First-principles data

With LDA, we obtain for hexagonal Ag2NiCo (P-6m2, no. 187) a mean density of states in a window of roughly ±0.2 eV centred on EF of 1.220 states/eV per atom, a spin polarization near the Fermi level of -64.10 % and a maximum site-projected spin moment of 1.743 μB.
With LDA, we obtain for rhombohedral Li3SbS3 (R-3, no. 148) an average electron effective mass of 1.12 m₀.
Calculations on monoclinic Hg5SnS3TeSe2 (Cm, no. 8) with PET-OMat-S (machine-learned potential) (remark: without LO-TO splitting) yield a highest Γ-point phonon frequency of 310 cm^-1.
With DD-r2SCANH, we obtain for LiBa4Bi3O12 (Im-3m) (on the lattice of LiBa4Ta3O12) a computed bandgap of 2.90 eV.
Calculations on hexagonal ordered HfRhGa0.5Al0.5 (P-6m2, no. 187) (lattice fixed to that of Ti2Rh2GaAl) with HSE yield a mean density of states in a window of roughly ±0.2 eV centred on EF of 0.344 states/eV per atom.
Calculations on C8H8Fe2N8O4S2 (P-1) (at 0.5 GPa) with r2SCAN+D3(BJ) (remark: doubtful: a label or description may not fit the structure that was computed) yield a wavenumber of the lowest-lying optical phonon at the Brillouin zone centre (negative if imaginary) of 31.12 cm^-1.
Calculations on orthorhombic Ga3Cu (Cmmm, no. 65) with GGA-PBEsol yield a mean density of states in a window of roughly ±0.2 eV centred on EF of 0.366 states/eV per atom and an average vF of 11.47 10⁵ m/s.
With r2SCAN+D4, we obtain for orthorhombic LiSb3O4Br2 (Amm2, no. 38) an average volume per atom of 17.3 Å^3/atom.
Calculations on ThSi2-type BaGe2 with GGA-PBEsol yield a mean density of states in a window of roughly ±0.2 eV centred on EF of 0.354 states/eV per atom.
With MS0, we obtain for triclinic C14H14N4O6 (P-1, no. 2) (P = 1 GPa) an average electron effective mass of 3.98 m₀.
With PET-MAD-S 1.6 (machine-learned potential), we obtain for tetragonal LaKCl4 (P4/mmm, no. 123) a bulk elastic modulus of 30 GPa.
With r²SCAN, we obtain for trigonal BeCd7S6Se2 (P3m1, no. 156) ((11-20) in-plane biaxial strain of -1%) an average volume per atom of 24.7 Å^3/atom.
With HISS, we obtain for UCuAs2 (P4/nmm) a mean density of states in a window of roughly ±0.2 eV centred on EF of 0.215 states/eV per atom, a spin polarization near the Fermi level of 31.24 % and a maximum site-projected spin moment of 1.990 μB.
With MACE-MPA-0 (machine-learned potential), we obtain for Ba4YSbO8 (Cmmm) a formation enthalpy of -2.77 eV per atom.
Calculations on Y3InAlN5 (R3m) with r²SCAN yield a hole conductivity effective mass (directional harmonic mean) of 0.670 m₀.
With AK13, we obtain for monoclinic C8H5NiS5 (P21, no. 4) (P = 3 GPa) a maximum site-projected spin moment of 0.435 μB.